Within r2SCAN with HSE06 band edges, MgAl₂SiN₄ (space group I-42m, no. 121) is found to have a p-type Fermi-level pinning energy relative to the valence band maximum of 1.95 eV and a depth of the n-type pinning level below EC of 0.00 eV.
rhombohedral barium titanium oxide (space group R3m, no. 160) was studied in r2SCAN with HSE06 band edges (remark: only lower bounds), where its p-type Fermi-level pinning energy relative to the valence band maximum equals 1.06 eV and its depth of the n-type pinning level below EC equals -0.58 eV.
KNa₂O(OH) (space group I4mm, no. 107) was studied in r2SCAN with HSE06 band edges (remark: only lower bounds), where its p-type Fermi-level pinning energy relative to the valence band maximum equals 0.52 eV and its depth of the n-type pinning level below EC equals 0.72 eV.
Within r2SCAN with HSE06 band edges, SrBi₆O₄(PO₄)₄ (space group P-1, no. 2) is found to have a p-type Fermi-level pinning energy relative to the valence band maximum of 1.86 eV and a depth of the n-type pinning level below EC of 1.45 eV.
WO(P₂O₇) (space group C2/m, no. 12) was studied in r2SCAN+rVV10 with HSE06 band edges (remark: only lower bounds), where its p-type Fermi-level pinning energy relative to the valence band maximum equals 1.24 eV and its depth of the n-type pinning level below EC equals -1.48 eV.
yttrium scandate (space group P6₃cm, no. 185) was studied in r2SCAN with HSE06 band edges (remark: only lower bounds), where its p-type Fermi-level pinning energy relative to the valence band maximum equals 0.84 eV and its depth of the n-type pinning level below EC equals -0.83 eV.
magnesium germanium phosphide (space group I-42d, no. 122) was studied in r2SCAN with HSE06 band edges, where its p-type Fermi-level pinning energy relative to the valence band maximum equals 0.38 eV and its depth of the n-type pinning level below EC equals 0.18 eV.
Within r2SCAN+rVV10 with HSE06 band edges, ScSiSe₃ (space group R-3, no. 148) is found to have a p-type Fermi-level pinning energy relative to the valence band maximum of 0.70 eV and a depth of the n-type pinning level below EC of -0.27 eV.
Y₆SeO₁₂ (space group R-3, no. 148) was studied in r2SCAN with HSE06 band edges, where its p-type Fermi-level pinning energy relative to the valence band maximum equals 0.85 eV and its depth of the n-type pinning level below EC equals 1.49 eV.
Within r2SCAN with HSE06 band edges, zinc(II) oxide (space group F-43m, no. 216) is found to have a p-type Fermi-level pinning energy relative to the valence band maximum of -0.03 eV and a depth of the n-type pinning level below EC of -2.06 eV.
anhydrite (CaSO4) (space group Cmcm) was studied in r2SCAN with HSE06 band edges (remark: only lower bounds), where its p-type Fermi-level pinning energy relative to the valence band maximum equals 0.63 eV and its depth of the n-type pinning level below EC equals 2.45 eV.
Within r2SCAN with HSE06 band edges, CaMgGe (space group Pnma) is found to have a p-type Fermi-level pinning energy relative to the valence band maximum of -1.15 eV and a depth of the n-type pinning level below EC of -0.53 eV.